First-principles data

When the band of the O-H stretch of OH bonded to Si (one mode per cell) at the reacting site before the step Hf-O-H* + TiCl4 → Hf-O-TiCl3* + HCl (earlier: HfCl4 binds at O-H and loses Cl as HCl, then H2O replaces the grafted group's Cl with OH, releasing HCl (three times)) on hydroxylated (101) face of α-cristobalite SiO2 with 4.9 OH nm⁻² present as single silanols (cell covering 1.6 square nanometres) is calculated with GGA-PBEsol (remark: not checked against measurements), the per-cell infrared absorption intensity for light polarized normal to the surface is 6.8 km/mol.